{"formula": "3C-silicon carbide", "sg": "#216", "xc": "GFN1-xTB (tight binding)", "energy relative to the Cm phase [meV/atom]": -175.4}
{"formula": "Ga₂AlP₃", "sg": "#156", "xc": "PBE", "V/N [A^3/atom]": 20.9}
{"formula": "Ga3B3N4P2", "sg": "P3m1", "case": "at 6 GPa", "xc": "rev-vdW-DF2", "lattice constant a [Å]": 2.774, "lattice parameter c [Å]": 19.52, "mass density [g/cm³]": 4.590, "avg. NN distance rNN [Å]": 1.870, "shortest N nearest-neighbour distance [Å]": 1.602, "longest center-to-vertex distance in the N coordination polyhedron [Å]": 1.880}
{"formula": "ZnZr₂", "sg": "#139", "case": "at the lattice parameters of AuZr₂", "xc": "SevenNet-0 (machine-learned potential)", "remark": "without LO-TO splitting", "maximum zone-center phonon frequency (no LO-TO splitting) [1/cm]": 146}
{"formula": "PtCu", "sg": "#221", "xc": "revPBE", "theoretical energy gap [eV]": 0.00}
{"formula": "NbReB", "sg": "#69", "xc": "MACE-MPA-0 (machine-learned potential)", "V/N [A^3/atom]": 12.4}
{"formula": "Co₂NiCu₂", "sg": "#160", "case": "under biaxial strain of -1.5% in the (0001) plane, other dimensions fixed", "xc": "PBEsol", "density of states N(E) averaged over approximately EF ± 0.2 eV [states/eV per atom]": 0.740, "spin polarization near EF [%]": -52.96, "largest local magnetic moment (spin contribution) [μB]": 1.583, "strain-induced change in total energy [meV/atom]": 8.352, "⟨σ∥⟩ (tension positive) [GPa]": -8.528}
{"formula": "Pb₂HfRuO₆", "sg": "#87", "xc": "revTPSS", "theoretical energy gap [eV]": 0.00}